A vacancy paired with a substitutional Zn atom (VSi–ZnSi) in Si-I (charge -2, spin 1, about C3v symmetry, nucleus: Si with 3 Si at 2.37 Å, with the most spin, mean of 3 alike) was studied in DFT-HSE06 (remark: the isotropic part lacks core polarization), where its ²⁹Si A-tensor principal component of least magnitude equals -220 MHz, its intermediate-magnitude principal value of the ²⁹Si hyperfine tensor equals -221 MHz and its ²⁹Si A-tensor eigenvalue of greatest magnitude equals -274 MHz. Within DFT-HSE06, a N monovacancy paired with P replacing Si (VN–PSi) in beta-Si₃N₄ (charge -3, spin 1/2, on the N site with 3 Si at a mean 1.74 Å, about Cs symmetry, nucleus: Si with 3 N at 1.75 to 1.77 Å and 1 P at 2.16 Å, 2.16 Å from the atom with the most spin, mean of 2 alike) (remark: its atoms moved far from the named sites; the isotropic part lacks core polarization) is found to have a ²⁹Si A-tensor principal component of least magnitude of -2.92 MHz, an intermediate-magnitude principal value of the ²⁹Si hyperfine tensor of 7.51 MHz and a ²⁹Si A-tensor eigenvalue of greatest magnitude of 10.2 MHz. H in an interstitial position paired with F in an interstitial position (Hᵢ–Fᵢ) in low quartz (SiO₂) (charge +1, spin 1/2, about C1 symmetry, nucleus: Si with 4 O at 1.60 to 1.63 Å, 3.06 Å from the atom with the most spin) was studied in DFT-HSE06 (remark: HSE06, which gave the structure, may spread the hole too far; the isotropic part lacks core polarization), where its ²⁹Si A-tensor principal component of least magnitude equals 0.44 MHz, its intermediate-magnitude principal value of the ²⁹Si hyperfine tensor equals 2.36 MHz and its ²⁹Si A-tensor eigenvalue of greatest magnitude equals 2.57 MHz. Within DFT-HSE06, a Si monovacancy paired with O replacing C (VSi–OC) in 4H-SiC (4H polytype, charge -1, spin 1/2, on the hexagonal site of C and the quasi-cubic site of Si, about C1 symmetry, nucleus: Si with 4 C at 1.83 to 1.91 Å, 1.83 Å from the atom with the most spin) (remark: the isotropic part lacks core polarization) is found to have a ²⁹Si A-tensor principal component of least magnitude of 31.2 MHz, an intermediate-magnitude principal value of the ²⁹Si hyperfine tensor of 31.6 MHz and a ²⁹Si A-tensor eigenvalue of greatest magnitude of 33.2 MHz.